First-principles data

The reaction BCl3(g) → BCl2* + Cl* (dissociative adsorption; BCl2 goes to the Ge atom and Cl to the Si atom) at neighbouring atoms of two dimers in one row (bare Si and bare Ge) on otherwise H-passivated Si(001)-2×1 surface (2.36 nm² surface cell) was studied in r²SCAN+rVV10, where its B-Ge bond length of the newly formed bond in the product equals 2.05 angstrom and its Cl-Si bond length of the newly formed bond in the product equals 2.09 angstrom.